First-principles data

HSE06@PBE predicts that Na3As-type Na3P (remark: doubtful: the k-mesh, or the interpolation on it, may be too coarse) has a calculated band gap E_g of 1.13 eV.
DFT (PBE) predicts that Mg3ZnGe2Si2N8 (space group P1) has a calculated band gap E_g of 2.95 eV.
DFT (PBE) predicts that Mg4SeTe3 (space group P3m1) has a calculated band gap E_g of 1.95 eV.
HSE06@PBE predicts that BaSrZr2O6 (space group Fm-3m) has a calculated band gap E_g of 5.11 eV.
DFT (PBEsol) predicts that Hf2CN (space group P-3m1) has a calculated band gap E_g of 0.00 eV.
r2SCAN meta-GGA predicts that geikielite (MgTiO3) (space group R-3) has a calculated band gap E_g of 4.00 eV. Measurements on it find a band gap of 3.7 eV (geikielite).
GLLB-SC gives HfO2(010) (space group P2_12_12) (10.3 Å thick layer) a calculated band gap E_g of 6.40 eV. In experiments on bulk HfO2 (phase not stated), the band gap is 5.8 eV.
HSE06@PBE gives a 2D sheet of GeO (space group P4/nmm) (5L) a calculated band gap E_g of 1.69 eV.
DFT (PBEsol) predicts that CoNiSi2(100) (space group P2_1) (13.2 Å thick layer) has a calculated band gap E_g of 0.00 eV.
PBEsol+D3(BJ) predicts that In2Ga2Se3Te (space group Pm) has a calculated band gap E_g of 0.23 eV.
RPBE gives Hf2CSi (space group Pmn2_1) a calculated band gap E_g of 0.00 eV.
HSE06@PBE gives wulfenite (PbMoO4) (space group I41/a) a calculated band gap E_g of 3.98 eV.